compound  system  functional  strain energy per atom [meV per atom]  average in-plane stress (tensile positive) [N/m]
C  sheet, +2.4% biaxial strain in its plane  DFT-PBE  36.70  8.805